{"compound": "Ga on Mo's site in amorphous Mo2C", "system": "mean over sites", "method": "PBEsol on r2SCAN geometries", "remark": "not checked against measurements; a learned potential made the glass; sites were chosen for an easy hop of the host's atom", "binding energy of the solute–V_Mo pair at neighbouring sites (positive = bound) [eV]": 0.28}